Calculated properties

optB88-vdW gives tetragonal Hf₂VGe₂ (space group P4/mbm) an electronic density of states near the Fermi level (within about 0.4 eV) of 0.640 states/eV per atom. r²SCAN+SOC gives the point defect Bi_Ge (9-fold site) in hexagonal ScNi₆Ge₄ (space group P-6m2) (1 in every 12 substituted) (remark: doubtful: it includes the strain energy of another functional's geometry) a substitutional energy of 2.55 eV. MS-B86bl predicts that a (100)-oriented film of TiPd (thickness t ≈ 11 Å) has an electronic density of states near the Fermi level (within about 0.2 eV) of 1.182 states/eV per atom. BEEF-vdW gives hexagonal YbNiAl (space group P-62m) an electronic density of states near the Fermi level (within about 0.2 eV) of 0.538 states/eV per atom. vdW-DF-C09 gives rhombohedral CoPd₃Se₆ (space group R-3) an electronic density of states near the Fermi level (within about 0.4 eV) of 0.610 states/eV per atom. rSCAN gives a (100)-oriented surface of tetragonal ordered Mg₀.₂Cd₀.₄Hg₀.₄Se (space group I-4m2) (t_film = 8.6 Å) (remark: doubtful: it includes the strain energy of another functional's geometry) a surface formation energy of 0.30 J/m^2. PBEsol+DMFT predicts that the (0001) surface of Fe3Ni (space group R-3m) (4.8 Å film) has a largest persistent d-electron local moment in the paramagnet of 2.728 μ_B and a largest equal-time local magnetic moment of any d shell of 2.869 μ_B. HSE06 gives a (010)-oriented surface of monoclinic ordered Cd₀.₅Hg₀.₅Se (space group Cm) (t_film = 6.5 Å) a theoretical smallest valence-to-conduction band gap at the same k-point of 1.802 eV.